First-principles data

Q: What does PBEsol give for SrInSn4 (Immm)?
A: The cell volume per atom is 28.3 A^3/atom.

Q: What does PBEsol give for UCuAs2 (P4/nmm)?
A: The density of states within about 0.2 eV of the Fermi energy is 1.647 states/eV per atom, the spin polarization near the Fermi level is 81.00 %, the isotropic shear modulus μ (Hill approximation) is 58.02 GPa, the polycrystalline Young's modulus (Hill) is 148.9 GPa, the elastic constant C11 is 193.7 GPa and the elastic constant C12 is 85.34 GPa.